Calculated properties

Calculations on Si on Hf's site next to interstitial H in HfZrO4 (space group Pc) (polar orthorhombic phase, Hf and Zr in alternate (001) planes, charge 0, spin 1/2, about C1 symmetry, nucleus: Hf with 7 O at 2.09 to 2.28 Å, 3.17 Å from the atom with the most spin) with DD-PBE0 on HSE06 geometries (remark: this charge is never the stable one) yield a local spin population from Voronoi analysis of 0.003 electrons.

Calculations on Ge on La's site next to a vacancy of O in hexagonal La2O3 (space group P-3m1) (charge 0, spin 1/2, on the O site with 4 La at a mean 2.39 Å, about Cs symmetry, nucleus: La with 6 O at 2.36 to 2.56 Å, 3.97 Å from the atom with the most spin, mean of 2 alike) with hybrid DFT (HSE06) (remark: this charge is never the stable one) yield a local spin population from Voronoi analysis of 0.032 electrons, a spin-up minus spin-down s occupation in the atom's PAW sphere of 0.001 electrons, a p-projected spin magnetization within the atom's PAW sphere of 0.002 electrons, a d-projected spin magnetization within the atom's PAW sphere of 0.006 electrons and a f component of the site's PAW-sphere spin magnetisation of 0.001 electrons.